| Formula | Symmetry | Case | Method | Result |
|---|---|---|---|---|
| BeZnTe2 | R3m | +4.5% biaxial strain in the (0001) plane | DFT (LDA) | calculated smallest valence-to-conduction band gap at the same k-point 1.478 eV |
| Sc3As2 | R-3m | - | DFT-PBEsol | min. optical phonon freq. at Γ (imag. as negative) 100.4 cm^-1 |
| Mg2Si | Fm-3m | +1.2% uniaxial strain along [001] | DFT-PBEsol | min. optical phonon freq. at Γ (imag. as negative) 250.0 cm^-1 |
| BSb | R-3m | - | LDA (VWN) | electronic density of states near the Fermi level (within about 0.2 eV) 0.066 states/eV per atom |